Crystal, Space group, System, Theory, Remark, Result
an O vacancy near the interface of SiO2 on Si(001) (model 3), -, "0.4 Å into the amorphous SiO2 from interface 1, at a site bonded to 2 Si", HSE06, one site in one model; one charge is only metastable; this method missed its lab check; includes rebonding, vertical level above valence band of Si (charge +1 to 0) 1.21 eV; relaxation energy after the vertical transition (charge +1 to 0) 3.75 eV; mass-weighted displacement ΔQ between the charge states (+1/0) 16.5 amu^½ Å
"SiO2(101) (α-cristobalite, 4.9 single silanols/nm²)", -, "band of the Hf-C stretch of CH3 bonded to Hf (mixed with the torsion of OH bonded to Si; one mode per cell) at the reacting site after the step O-H* + Hf(MeCp)2Me(OMe) → O-Hf(MeCp)2Me* + MeOH, 1.6 nm² cell", rev-vdW-DF2, such values missed their lab check in r2SCAN+rVV10; the product may have lower forms, harmonic wavenumber 450 cm-1
the aqueous cleavage of the Si-N bond of Si(NH2)2-NH in the ring Si(NH2)2NH(SiH2NH)3 (a cluster model of silicon nitride) by OH⁻, -, "3 further explicit waters, etchant at 1 mol/L, associative path", LC-ωPBE-D3(BJ)/SMD//B3LYP-D4, this method missed its lab check; ωB97M-V's Si-N barriers are far below those from measured etch rates, "Gibbs energy barrier at 25 °C (largest rise from the reactants or any minimum reached first) 71.5 kJ/mol; log10 of the Eyring rate per bond in s⁻¹ (25 °C, 1 mol/L of etchant) 0.3"
RuTi, Pm-3m, "Ni migration by the vacancy mechanism, on Ti's site, paired with a vacancy of Ti", PBEsol on r2SCAN geometries, not checked against measurements, solute-vacancy binding energy (positive if they attract) -0.25 eV
"gallium zinc oxide (amorphous, 5 Ga per 1 Zn)", -, "Ga atom (bonded to 4 O; 2.83 Å from the defect) at interstitial H (charge -1; as H on metal; nearest metals Ga at 1.6 Å, Ga at 2.6 Å, Ga at 2.7 Å, Ga at 2.8 Å and Zn at 2.9 Å)", LAK on r2SCAN geometries, such values missed their lab check; a learned potential made the glass; usually not the lowest form at this charge, quadrupole coupling C_Q of ⁷¹Ga 5.4 MHz
cubic ordered ZnSe0.25S0.75, "P-43m, No. 215", "point defect Nb_Zn, an ordered alloy", HSE06, -, "distance from the Nb atom to its nearest neighbour, S (charge 0) 2.41 Å; displacement of the Nb atom from the lattice site (charge 0) 0.35 Å"
Zn/Ti co-substituted wurtzite AlN with cation-site fractions of 8.33% Zn and 8.33% Ti, -, "(0001) film at 0% biaxial strain, one quasi-random Al40Zn4Ti4N48 cell, uniform polarization reversal through the layered hexagonal structure", HSE06 on r2SCAN+rVV10 geometries, -, calculated band gap (at the transition state) 2.33 eV
orthorhombic Sb2Se3, Pnma, interstitial Cu, r2SCAN+rVV10 with HSE06 band edges, a lower state may be missing, zero phonon line (electron capture at charge +3) 1.05 eV; relaxation energy (electron capture at charge +3) 0.83 eV; classical barrier to nonradiative capture (electron capture at charge +3) 0.01 eV
ZnSe (zinc monoselenide), -, "point defect H_i, charge +1", HSE06 (partly with r2SCAN force constants) + T-matrix, "not checked against measurements; the defect's scattering is probably a little low; a charged defect's resonance can depend on the cell's size; rough, as an atom is too loosely held to be harmonic", "lowest resonant phonon-scattering frequency (sharp or broad, from the scattering phase shifts) 1.4 THz"
surface obtained by adding 1.5 O atoms per nm² to bare Cu(111), -, "recoil ejection of O from the surface, kick along the outward normal to the O atom, which has 3 O-Cu bonds to the surface and is outermost, 0.66 nm² cell at 0 K, one trajectory after a recoil of 5.02 eV", r2SCAN molecular dynamics, "may be off, as the trajectory didn't conserve energy well", greatest force pulling the O back 4.06 eV/Å; rise of the O at the greatest force 0.71 Å; angle of its flight from the normal (as the O comes clear) 3 degrees; kinetic energy of its lateral motion (as the O comes clear) 0.00 eV; kinetic energy of the slab (as the O comes clear) 0.05 eV; largest displacement in the slab (as the O comes clear) 0.23 Å
wurtzite GaN, P63mc, "Ca on Ga's site next to interstitial H, in its lowest form at each charge", HSE06, not checked against measurements, lowest principal value of the elastic dipole (positive if it expands the crystal) (charge 0) 14.2 eV; middle principal value of the elastic dipole (positive if it expands the crystal) (charge 0) 16.5 eV; highest principal value of the elastic dipole (positive if it expands the crystal) (charge 0) 17.7 eV
"bare Ge(111), with adatoms and rest atoms (2×2)", -, "etch step F2(g) → 2 F (each on 1 Ge) (F2 breaking its F-F bond), 1.66 nm² cell", r2SCAN+rVV10, -, "change in the cell's outward dipole (with the products adsorbed, from the surface before the step) -0.45 e Å"
the reaction Cu(P(CH3)3)(Cp)* → Cu(Cp)* + P(CH3)3* on Al-terminated θ-CuAl2(001) precovered with 3.3 (Cp) per nm², -, 1.83 nm² cell, harmonic transition-state theory on RPBE//rev-vdW-DF2, "the barrier may be far too high, as the path may not begin at the reactant's lowest pose; the layer rearranges into a higher form than its reference, and a lower one may exist; the search may have missed a lower arrangement of the layer; may be too fast, as any rise to the separated fragments isn't counted; the reactant is unbound in this method, so this means little", log10 of the forward rate constant in s⁻¹ (200 °C) -12.5; log10 of the forward rate constant in s⁻¹ (300 °C) -8.4; log10 of the forward rate constant in s⁻¹ (400 °C) -5.4
2H-moly disulfide, -, "F_S–Ta_Mo complex, 2H polytype, at the measured lattice, charge 0", r2SCAN, -, Bader charge of S (one atom 2.4 Å from the defect's centre) -0.72 e; Bader charge of Mo (mean over 2 atoms 2.5 Å from the defect's centre) 1.27 e; Bader charge of S (mean over 2 atoms 2.6 Å from the defect's centre) -0.72 e; Bader charge of S (mean over 2 atoms 3.3 Å from the defect's centre) -0.71 e; Bader charge of Mo (one atom 3.3 Å from the defect's centre) 1.23 e; Bader charge of Mo (one atom 3.4 Å from the defect's centre) 1.23 e
orthorhombic HfO2 (hafnium(IV) oxide), "Pca2_1, No. 29", "F_O–Ti_Hf complex, charge -1, spin 1, on the O site with 3 Hf at a mean 2.10 Å, about C1 symmetry, nucleus: O with 3 Hf at 2.10 to 2.16 Å and 1 Ti at 2.19 Å, 2.19 Å from the atom with the most spin", PBEsol on HSE06 geometries, "the electron may be partly the host's own; the sign means little, as η is near 1", quadrupole coupling eQVzz/h of ¹⁷O -0.79 MHz
additional C atom in a-Ru70Ta30, -, "in one cell, at the highest saddle of the easiest endless path, with nearby atoms Ru 1.92, Ru 2.03, Ta 2.07, Ta 2.17 Å away, without zero-point energy", RPBE on rescaled r2SCAN geometries, not checked against measurements; for H in metallic glasses such barriers are mostly above the measured ones; a learned potential made the glass, "activation energy of permeation (per atom, from diamond) 1.07 eV; activation energy of diffusion 1.33 eV"
arsenic-doped β-Ga2O3 (C2/m) at a doping level of 6.3×10²⁰ cm⁻³ (1.67% of the gallium sites), -, "periodic array of neutral dopants, site beside 6 O, at the undoped r2SCAN lattice, site symmetry m, no spin-orbit coupling", TASK on r2SCAN geometries, "not checked against measurements; another form is close in energy, and other methods may prefer it", shift on doping of the lowest level into which the conduction band edge splits -2.305 eV; spectral weight of the lowest level into which the conduction band edge splits 8 %; shift on doping of the second-lowest level into which the conduction band edge splits 0.133 eV; spectral weight of the second-lowest level into which the conduction band edge splits 91 %
amorphous In-Ga-Zn-O (In:Ga:Zn = 3:2:1), -, "O atom (bonded to 2 In and 2 Ga; to 1 In and 2 Ga without the defect; 3.93 Å from the defect) at interstitial H (charge -1; as a hydroxyl; nearest metals Ga at 2.4 Å, Ga at 2.5 Å, In at 2.6 Å, In at 2.9 Å and Ga at 3.3 Å)", r2SCAN, "such values missed their lab check; a learned potential made the glass; metals trap two of the electrons, and in HSE06 such forms are almost never as stable as charge +1", quadrupole coupling C_Q of ¹⁷O -1.45 MHz; field-gradient asymmetry η 0.80
"gallium zinc oxide (amorphous, 1 Ga per 1 Zn)", -, "O atom (bonded to 2 Ga and 1 Zn; 3.37 Å from the defect) at interstitial H (charge +1; as a hydroxyl; nearest metals Zn at 2.3 Å, Ga at 2.6 Å, Ga at 2.6 Å, Zn at 2.6 Å and Zn at 2.7 Å)", HSE06 on r2SCAN geometries, such values missed their lab check; a learned potential made the glass, quadrupole coupling C_Q of ¹⁷O 4.71 MHz
"Rh(100) carrying a 1,3-cyclohexadiene adlayer", -, "1.16 nm² cell, chd: 1,3-cyclohexadiene", r2SCAN+rVV10//rev-vdW-DF2, not checked against measurements; lies above a mixture of thinner and denser layers in rev-vdW-DF2, mean adsorption energy per adsorbate (negative if bound) (2.6 per nm²) -2.52 eV
Sn at the coincidence interface of Mo(110) with Ti(0001), -, "one solute atom per 1.05 nm², matched at 15:14 surface cells, rotated by 0.4°, Ti strained by 1.4% and -0.6%", RPBE, "not checked against measurements; an idealized interface, with no sites tried inside the Ti; the partner has distorted; a lower, rearranged form isn't counted", segregation energy from a substitutional site in bulk Mo (negative if bound) (most stable site) -0.59 eV
zinc-blende InP, F-43m, "P on In's site next to P on In's site, charge +2, Cs symmetry, local vibrational mode: the 5th highest of 12 found about its light atoms", r2SCAN, "the defect has a further local mode, which wasn't calculated; further local modes may be missing; may depend on the cell's size and k-points", harmonic wavenumber 371 cm-1
"aqueous conversion of [TeF3(OH)] (seesaw, singlet) to [TeF3(OH)(H2O)2] (pentagonal pyramidal, singlet)", -, balanced by liquid water, r2SCAN-D4/SMD//B3LYP-D4 with no outer waters, not checked against measurements, standard Gibbs energy change at 25 °C 17.6 kJ/mol
ScAl7N8, Cm, "B on Sc's site, an ordered alloy", r2SCAN, -, unpaired electrons (charge +1) 1; unpaired electrons (charge 0) 0.0